optB88-vdW//rev-vdW-DF2 gives the reaction Rh(acac)(cod)(g) + 11/4 chd(g) → Rh(s) + 55/12 C6H6(g) + 2 CO(g) + 27/4 H2(g) (acac: acetylacetonate, chd: 1,3-cyclohexadiene, cod: 1,5-cyclooctadiene) (remark: this method missed its lab check, putting depositions too far uphill) a ΔE_rxn (electronic) of 2.82 eV, a free energy change of the reaction at 200 °C, 1 bar of each gas of -4.81 eV, a free energy change of the reaction at 300 °C, 1 bar of each gas of -6.07 eV and a free energy change of the reaction at 400 °C, 1 bar of each gas of -7.35 eV.
rev-vdW-DF2 gives the reaction 2 AlH3(N(CH3)3)(g) + MoO2Cl2(g) → Mo(s) + 2 AlCl(g) + N(CH3)3(g) + HCN(g) + 2 CO(g) + 7 H2(g) (remark: this method missed its lab check, putting depositions too far uphill) a ΔE_rxn (electronic) of 7.41 eV, a free energy change of the reaction at 200 °C, 1 bar of each gas of -0.16 eV, a free energy change of the reaction at 300 °C, 1 bar of each gas of -1.50 eV and a free energy change of the reaction at 400 °C, 1 bar of each gas of -2.84 eV.
RPBE//rev-vdW-DF2 gives the reaction Ru(CH2CHCHCH2)(PhEt)(g) → Ru(s) + PhEt(g) + CH2CHCHCH2(g) (PhEt: ethylbenzene) (remark: this method missed its lab check, putting depositions too far uphill) a ΔE_rxn (electronic) of -1.07 eV, a free energy change of the reaction at 200 °C, 1 bar of each gas of -2.04 eV, a free energy change of the reaction at 300 °C, 1 bar of each gas of -2.23 eV and a free energy change of the reaction at 400 °C, 1 bar of each gas of -2.42 eV.
r²SCAN+rVV10//rev-vdW-DF2 gives the reaction TiCl4(g) + 3 Al(CH3)3(g) → Al3Ti(s) + 5/2 C2H6(g) + 4 CH3Cl(g) (remark: this method missed its lab check, putting depositions too far uphill) a ΔE_rxn (electronic) of 2.52 eV, a free energy change of the reaction at 200 °C, 1 bar of each gas of 2.28 eV, a free energy change of the reaction at 300 °C, 1 bar of each gas of 2.18 eV and a free energy change of the reaction at 400 °C, 1 bar of each gas of 2.09 eV.
rev-vdW-DF2 predicts that the reaction TiF4(g) + 3/2 Si2Cl6(g) + 9/2 H2(g) → TiSi2(s) + SiF4(g) + 9 HCl(g) (remark: this method missed its lab check, putting depositions too far uphill) has a ΔE_rxn (electronic) of 5.59 eV, a free energy change of the reaction at 200 °C, 1 bar of each gas of 3.56 eV, a free energy change of the reaction at 300 °C, 1 bar of each gas of 3.15 eV and a free energy change of the reaction at 400 °C, 1 bar of each gas of 2.73 eV.
r²SCAN+rVV10//rev-vdW-DF2 predicts that the reaction 9 Cu(P(CH3)3)Cp(g) + 13 Al(CH3)3(g) → Cu9Al4(s) + 9 AlCp(g) + 9 P(CH3)3(g) + 39 CH3(g) (remark: this method missed its lab check, putting depositions too far uphill) has a ΔE_rxn (electronic) of 66.16 eV, a free energy change of the reaction at 200 °C, 1 bar of each gas of 40.51 eV, a free energy change of the reaction at 300 °C, 1 bar of each gas of 35.99 eV and a free energy change of the reaction at 400 °C, 1 bar of each gas of 31.56 eV.
RPBE//rev-vdW-DF2 gives the reaction NbCp(CO)4(g) + 2 SiHCl3(g) + 17/6 H2(g) → NbSi2(s) + 5/3 CH3CCH(g) + 4 CO(g) + 6 HCl(g) (remark: this method missed its lab check, putting depositions too far uphill) a ΔE_rxn (electronic) of 7.92 eV, a free energy change of the reaction at 200 °C, 1 bar of each gas of 3.45 eV, a free energy change of the reaction at 300 °C, 1 bar of each gas of 2.56 eV and a free energy change of the reaction at 400 °C, 1 bar of each gas of 1.69 eV.
r²SCAN+rVV10//rev-vdW-DF2 predicts that the reaction Ir(acac)(CO)2(g) + 10 H2O(g) → Ir(s) + 7 CO2(g) + 27/2 H2(g) (acac: acetylacetonate) (remark: this method missed its lab check, putting depositions too far uphill) has a ΔE_rxn (electronic) of 5.27 eV, a free energy change of the reaction at 200 °C, 1 bar of each gas of -2.02 eV, a free energy change of the reaction at 300 °C, 1 bar of each gas of -3.03 eV and a free energy change of the reaction at 400 °C, 1 bar of each gas of -4.07 eV.
r²SCAN+rVV10//rev-vdW-DF2 predicts that the reaction 1/2 [NiCl2]2(g) + 3 SiH3CH3(g) → NiSi2(s) + SiCl2(g) + 3 H2(g) + 3 CH4(g) (remark: this method missed its lab check, putting depositions too far uphill) has a ΔE_rxn (electronic) of -2.64 eV, a free energy change of the reaction at 200 °C, 1 bar of each gas of -4.25 eV, a free energy change of the reaction at 300 °C, 1 bar of each gas of -4.58 eV and a free energy change of the reaction at 400 °C, 1 bar of each gas of -4.91 eV.
RPBE//rev-vdW-DF2 predicts that the reaction Co(EtCp)2(g) + Al(C2H5)3(g) → CoAl(s) + 2 cyclo[C(CHCH3)CHCHCHCH](g) + 2 C2H4(g) + C2H6(g) + 3/2 H2(g) (remark: this method missed its lab check, putting depositions too far uphill) has a ΔE_rxn (electronic) of 1.10 eV, a free energy change of the reaction at 200 °C, 1 bar of each gas of -2.27 eV, a free energy change of the reaction at 300 °C, 1 bar of each gas of -2.87 eV and a free energy change of the reaction at 400 °C, 1 bar of each gas of -3.47 eV.